Simulation summary

Compound, Space group, System, Theory, Remark, Result
Hf3VCN3, Amm2, +1.5% shear strain between [010] and [001], DFT-LDA, doubtful, energy difference ΔE with respect to the unstrained lattice 1.158 meV atom⁻¹; shear stress 2.308 GPa
ordered Sn0.5Si0.125Ge0.375, P3m1, "+3% biaxial strain in the (0001) plane, other dimensions held", DFT (PBEsol), -, energy difference ΔE with respect to the unstrained lattice 19.03 meV atom⁻¹; mean biaxial stress (tension positive) 3.528 GPa
Mn3SnC (manganese tin carbide), Pm-3m, +1.2% biaxial strain in the (111) plane, MACE-MPA-0 (machine-learned potential), -, energy difference ΔE with respect to the unstrained lattice 2.051 meV atom⁻¹; mean biaxial stress (tension positive) 2.155 GPa
InGa2AlO6 (indium gallium aluminum oxide), Cm, +1.6% biaxial strain in the (001) plane, MACE-MPA-0 (machine-learned potential), -, energy difference ΔE with respect to the unstrained lattice 5.115 meV atom⁻¹; mean biaxial stress (tension positive) 4.325 GPa